PBEsol on r2SCAN geometries gives Ag in solid solution in RhAl (Pm-3m) (rich limits set by the pure elements or spontaneous vacancies, ignoring other compounds) (remark: the same calculation in r2SCAN missed its lab check) an activation energy for Al-vacancy-mediated diffusion at equilibrium under Rh-rich conditions, referenced to the most stable site of 2.77 eV and an equilibrium activation energy Q for diffusion via Al vacancies in the Al-rich limit, measured from its lowest-energy site of 5.99 eV.